Computed values

the gas-phase reaction BCl2(NHEt) → BHCl2 + HN=CHMe; transition-state theory on ωB97M(2)//PBE0-D3(BJ) (remark: not checked against measurements); decadic logarithm of k∞ in s⁻¹ at a temperature of 200 °C -14.5; decadic logarithm of k∞ in s⁻¹ at a temperature of 300 °C -9.7; decadic logarithm of k∞ in s⁻¹ at a temperature of 400 °C -6.3
the gas-phase reaction Sn(nBu)Cl3 → SnHCl3 + C4H8, C4H8: 1-butene; transition-state theory on PBE0-D3(BJ) (remark: not checked against measurements); decadic logarithm of k∞ in s⁻¹ at a temperature of 200 °C -18.1; decadic logarithm of k∞ in s⁻¹ at a temperature of 300 °C -12.6; decadic logarithm of k∞ in s⁻¹ at a temperature of 400 °C -8.7
the gas-phase reaction GeH3(iBu) → GeH2 + isobutane; transition-state theory on ωB97M(2)//PBE0-D3(BJ) (remark: not checked against measurements); decadic logarithm of k∞ in s⁻¹ at a temperature of 200 °C -14.6; decadic logarithm of k∞ in s⁻¹ at a temperature of 300 °C -9.7; decadic logarithm of k∞ in s⁻¹ at a temperature of 400 °C -6.3
gas-phase reaction TiCl3(NMe2) → TiHCl3 + MeN=CH2; transition-state theory on ωB97M-V//PBE0-D3(BJ) (remark: not checked against measurements; the saddle lies below the separated products); decadic logarithm of k∞ in s⁻¹ at a temperature of 200 °C -10.3; decadic logarithm of k∞ in s⁻¹ at a temperature of 300 °C -6.2; decadic logarithm of k∞ in s⁻¹ at a temperature of 400 °C -3.3
the gas-phase reaction Pb(OEt)2 → PbH(OEt) + MeCHO; transition-state theory on CCSD(T)//PBE0-D3(BJ) (remark: not checked against measurements; the saddle lies below the separated products); decadic logarithm of k∞ in s⁻¹ at a temperature of 200 °C 0.6; decadic logarithm of k∞ in s⁻¹ at a temperature of 300 °C 2.8; decadic logarithm of k∞ in s⁻¹ at a temperature of 400 °C 4.4
gas-phase reaction Sn(vinyl)4 → SnH(vinyl)3 + C2H2; transition-state theory on CCSD(T)//PBE0-D3(BJ) (remark: not checked against measurements); decadic logarithm of k∞ in s⁻¹ at a temperature of 200 °C -24.1; decadic logarithm of k∞ in s⁻¹ at a temperature of 300 °C -17.5; decadic logarithm of k∞ in s⁻¹ at a temperature of 400 °C -12.9
gas-phase reaction AlH2(NEt2) → AlH2(NHEt) + C2H4; transition-state theory on ωB97M(2)//PBE0-D3(BJ) (remark: not checked against measurements); decadic logarithm of k∞ in s⁻¹ at a temperature of 200 °C -21.4; decadic logarithm of k∞ in s⁻¹ at a temperature of 300 °C -15.2; decadic logarithm of k∞ in s⁻¹ at a temperature of 400 °C -10.9
gas-phase reaction InH2(NHMe) → InH + MeNH2; transition-state theory on ωB97M(2)//PBE0-D3(BJ) (remark: not checked against measurements); decadic logarithm of k∞ in s⁻¹ at a temperature of 200 °C -9.6; decadic logarithm of k∞ in s⁻¹ at a temperature of 300 °C -5.6; decadic logarithm of k∞ in s⁻¹ at a temperature of 400 °C -2.8